First-principles data

Zr2Ni3Rh3 (Pmmm) was studied in r²SCAN, where its formation energy equals -0.60 eV per atom.
F₅GeSe₂ (C2/m) was studied in r2SCAN+rVV10, where its formation energy equals -1.88 eV per atom.
ZrSe2S (P21/m) was studied in r2SCAN+rVV10, where its formation energy equals -1.28 eV per atom.
Co₄Hf₂ScSi₄ (Immm) was studied in r²SCAN, where its formation energy equals -0.74 eV per atom.
Within r2SCAN+U, AgNi2IrO6 (R3) is found to have a formation energy of -0.82 eV per atom.
Within r²SCAN, Cs₃Ga₃O₁₆V₄ (P1̄) is found to have a formation energy of -2.42 eV per atom.
Within r²SCAN, Ag₂IrY₈ (C2/m) is found to have a formation energy of -0.30 eV per atom.
Within r2SCAN+rVV10, Cl₆CsRe (C2/c) is found to have a formation energy of -1.32 eV per atom.
Within r2SCAN+rVV10, KPRa (Pnma) is found to have a formation energy of -0.79 eV per atom.
LaPt2Zn (R-3m) was studied in r²SCAN, where its formation energy equals -1.00 eV per atom.
Fr₂Gd₆N₂Te₇ (C2/m) was studied in r2SCAN+rVV10, where its formation energy equals -1.72 eV per atom.
Within r2SCAN+U, Br₆CeGaIn₂ (P2₁/c) is found to have a formation energy of -1.29 eV per atom.
Ca2SnSe4 (Pbam) was studied in r2SCAN+rVV10, where its formation energy equals -1.48 eV per atom.
Cu₂Pd₉Ti (P4/mmm) was studied in r²SCAN, where its formation energy equals -0.27 eV per atom.
Within r²SCAN, CaSnO3 (C2/c) is found to have a formation energy of -2.47 eV per atom.
HfMg₂Rh₃ (P3̄m1) was studied in r²SCAN, where its formation energy equals -0.80 eV per atom.
Within r²SCAN, Mg₂SnZn₂ (Cmmm) is found to have a formation energy of -0.07 eV per atom.
Bi₆Y₅Zr (C2/m) was studied in r2SCAN+rVV10, where its formation energy equals -1.00 eV per atom.
Within r2SCAN+U+rVV10, CsMoBr6 (C2/c) is found to have a formation energy of -0.92 eV per atom.
CsCu2SnCl8 (P-1) was studied in r2SCAN+rVV10, where its formation energy equals -1.19 eV per atom.
Ba2Sr2Cu (P4/mmm) was studied in r²SCAN, where its formation energy equals 0.03 eV per atom.
Within r²SCAN, Hf2Ni2Pt (P4/mbm) is found to have a formation energy of -0.75 eV per atom.
ILiO₆Ra₂ (Fm3̄m) was studied in r²SCAN, where its formation energy equals -1.93 eV per atom.
YAsO (Imm2) was studied in r²SCAN, where its formation energy equals -2.55 eV per atom.